[r2SCAN] Li4MoO5 (space group P-1), Br substituting for O (site 2 of 5), 1 in 20: computed maximum bandgap in the neighbourhood of the Fermi energy = 2.164 eV, computed energy gap between occupied and unoccupied states = 0.936 eV